First-principles data

r2SCAN meta-GGA gives a-InGaZnO (In:Ga:Zn = 2:1:1) with one O atom replaced by N (in place of an O atom that was bonded to two Zn (1.91, 1.95 Å) and two In (2.18, 2.28 Å)) (remark: a learned potential made the glass; not checked against measurements, and a related check on crystals missed; one site in one model) an O vacancy filling energy relative to ½N2 (q = 0 empty, q = -1 filled, E_F at the CBM, negative if exothermic) of 0.23 eV and an O vacancy filling energy relative to ½N2 (q = +2 empty, q = -1 filled, E_F at the CBM, negative if exothermic) of 0.69 eV.
r2SCAN+rVV10 predicts that pseudomorphic Co on bare TiN(111), ending in Ti has a biaxial coherency strain relative to the film's own unstrained hexagonal close-packed (0001) plane (positive in tension) of 21.2 %.
r2SCAN-D4//ωB97X-D3(BJ) gives the gas-phase ion-pair formation e⁻ + AlHMeCl → AlMeCl⁺ + H⁻ + e⁻ (remark: not checked against measurements) a thermochemical threshold E_th(0 K) of 9.78 eV.
RPBE//PBE0-D3(BJ) gives the gas-phase reaction Ru(EtCp)2 → Ru(EtCp) + EtCp (remark: not checked against measurements) a ΔH_r(T = 298 K) of 484.4 kJ mol⁻¹.
r2SCAN meta-GGA predicts that an O atom (bonded to 1 In, 1 Ga and 1 Zn; 2.54 Å from the defect) at interstitial H (charge -1; as a hydroxyl; nearest metals Ga at 2.5 Å, In at 2.6 Å, In at 2.8 Å, In at 2.8 Å and In at 3.1 Å) in low-density a-InGaZnO4 model with ρ = 5.24 g·cm⁻³ (remark: not checked against measurements; a learned potential made the glass; metals trap two of the electrons, and in HSE06 such forms are almost never as stable as charge +1; without the cell's charged background, about 0.2 eV higher per unit of positive charge; with the core hole its sign may differ) has an initial-state O 1s core-level binding energy shift relative to the O average in the defect-free film of -0.28 eV and an O 1s binding energy shift in the initial-state approximation, relative to the same atom without the defect of -0.14 eV.
RPBE//r2SCAN+rVV10 predicts that the reaction SiH2Cl* + H* → SiH2* + HCl(g) (elimination from an adsorbed fragment; the group's Cl leaves with the other site's H) at two neighbouring atoms of a step's edge (Si-SiH2Cl and Si-H) on otherwise H-covered Si(001)-2×1 with unrebonded SB steps (4.73 nm² cell) (remark: not checked against measurements; a lower path may exist; the path's product lies well above the lowest) has an energy barrier of the reverse surface reaction, from adsorbed products of 0.12 eV and an energetic span of the reaction path, desorption included (largest rise from any state to a later one) of 2.68 eV.
rev-vdW-DF2 gives O at a subsurface interstitial site of Al-terminated Al3Ti(110) (oxygen overlayer of 5.7 atoms/nm² (4 per cell), most loosely bound atom at its most stable interstitial site 2.15–4.3 Å deep, others left adsorbed) a height of O relative to the top atomic plane of the clean surface of -3.84 Å, a nearest O–Al separation of 1.82 Å, a nearest O–Ti separation of 1.97 Å, a distance from O to its nearest O neighbor in the adlayer of 4.83 Å and a partial charge on O from Bader analysis of -1.75 e.
DFT (PBEsol) predicts that an α-PbO2-type (TiO2)_8 cell with Ga occupying 2 and W occupying 1 of the Ti positions (lowest-energy configuration found, zero stress) (remark: the same calculation in r2SCAN+rVV10 missed its lab check; these methods wrongly put other TiO2 phases below rutile; the α-PbO2-type cell's phonons weren't tested) has a relative energy (rutile = 0) of -30.3 meV per formula unit.